DFT-PBEsol predicts that Pt2LiIn (space group P4/mmm) (on the lattice of Pt2CuIn) has a N(E) within ~0.2 eV of E_F of 0.305 states/eV per atom, an average Fermi velocity of 8.182 10⁵ m/s, a direction-averaged Drude plasma frequency of 7.186 eV, a ħω_p,ab of 6.794 eV, an intraband plasma frequency ω_p (E ∥ c) of 7.910 eV and a direction-averaged ρλ of 9.977 10⁻¹⁶ Ω m².
HSE06@PBE gives SnCdO2 (space group P4mm, No. 99) (lattice parameters set to SnZnO2 values) a calculated minimum direct band gap of 1.558 eV.